First-principles data

When AlNiO3 (R3c) (on the lattice of TiNiO3) is calculated with MACE-MPA-0 (machine-learned potential), the G_Hill is 41.17 GPa, the polycrystalline Young's modulus (Hill) is 109.4 GPa, the C11 is 191.0 GPa, the C12 is 103.5 GPa, the C13 is 39.39 GPa and the C33 is 213.5 GPa. When YCoIn (C2/m) is calculated with PET-OMat-S (machine-learned potential), the G_Hill is 33.71 GPa, the polycrystalline Young's modulus (Hill) is 87.68 GPa, the polycrystalline Poisson's ratio ν (Hill average) is 0.300, the v_L (polycrystal) is 4.129 km/s, the transverse acoustic velocity v_T in polycrystalline form is 2.205 km/s and the θ_D from the mean sound velocity is 265.9 K. When ordered Al₁.₅Ga₀.₅S₂Te (Cm) is calculated with PET-OMAD-S (machine-learned potential), the G_Hill is 18.00 GPa, the polycrystalline Young's modulus (Hill) is 43.32 GPa, the polycrystalline Poisson's ratio ν (Hill average) is 0.203, the v_L (polycrystal) is 3.695 km/s, the transverse acoustic velocity v_T in polycrystalline form is 2.255 km/s and the θ_D from the mean sound velocity is 253.4 K. We ran PET-OMat-S (machine-learned potential) on CeCuHf₂N₄ (Cmcm) and found that its G_Hill is 126.7 GPa, its polycrystalline Young's modulus (Hill) is 313.4 GPa, its polycrystalline Poisson's ratio ν (Hill average) is 0.237, its v_L (polycrystal) is 5.947 km/s, its transverse acoustic velocity v_T in polycrystalline form is 3.490 km/s and its θ_D from the mean sound velocity is 498.9 K.